Computed values

- monoclinic ordered SnSi$_{1.5}$Ge$_{0.5}$N$_{4}$ (Pm, #6): HSE03 calculated minimum direct energy gap 3.177 eV
- SnSi7C4Ge4 (P3m1), +1.6% biaxial strain in the (0001) plane: PBEsol density of states within about 0.4 eV of the Fermi energy 0.120 states/eV per atom, strain energy per atom 4.938 meV atom⁻¹, half-trace of the in-plane stress tensor (compression negative) 3.317 GPa
- β-platinum diiodide, +3% [100]/[010] shear strain: LDA strain energy per atom 2.479 meV atom⁻¹, shearing stress 0.936 GPa
- tetragonal Al$_{2}$ScBiO$_{6}$ (I-42m, #121), at p = 4 GPa: PBE volume 10.2 Å³ per atom
- MoFe2B4 (Immm), +1.5% uniaxial strain along [001]: LAK (remark: doubtful: the cells may be in different spin or electronic states, so their differences needn't come from the stated change) net spin moment 0.55 μB per atom
- trigonal ordered Al$_{0.25}$Ga$_{0.75}$N (P3m1, #156): PBEsol average electron effective mass 0.20 m_e
- hexagonal Mo$_{3}$C$_{2}$Si (P6$_{3}$/mmc, #194): PBEsol lowest zone-center optical phonon frequency (negative if imaginary) 66.93 cm⁻¹
- cubic NbTl$_{3}$Se$_{4}$ (I-43m, #217), biaxial ε$_{∥}$ = -1%, (110) plane: SevenNet-0 (machine-learned potential) strain energy per atom 0.103 meV atom⁻¹, half-trace of the in-plane stress tensor (compression negative) -0.064 GPa
- CoPtSi2 (Pmc21), +1.5% biaxial strain in the (001) plane: optB88-vdW density of states within about 0.2 eV of the Fermi energy 0.201 states/eV per atom
- orthorhombic copper cobalt tin selenide (Cu$_{2}$CoSnSe$_{4}$) (Fmm2, #42), +2.25% [100]/[010] shear strain: LDA density of states within about 0.4 eV of the Fermi energy 0.603 states/eV per atom, highest spin magnetic moment among all atomic sites 1.261 μ_B, strain energy per atom 0.341 meV atom⁻¹, shearing stress 0.233 GPa
- tetragonal ordered Ba$_{0.5}$Ca$_{0.5}$WO$_{4}$ (I-4, #82): r²SCAN (remark: doubtful) average electron effective mass 2.11 m_e
- trigonal ReMoS$_{3}$Se (P3m1, #156): r²SCAN net spin moment 0.12 μB per atom
- hexagonal VCu$_{2}$MgO$_{4}$ (P-6m2, #187): PBE volume 11.7 Å³ per atom
- WTe2 (R3m): rev-vdW-DF2 second-order elastic constant C$_{33}$ 40.77 GPa, second-order elastic constant C$_{44}$ 16.94 GPa
- trigonal ThCu$_{2}$N$_{2}$ (P-3, #147), at p = 6 GPa: PET-OMat-S (machine-learned potential) volume 13.1 Å³ per atom
- AlN (F-43m), -1.6% biaxial strain in the (110) plane: PBE+D3 strain energy per atom 7.744 meV atom⁻¹, half-trace of the in-plane stress tensor (compression negative) -7.517 GPa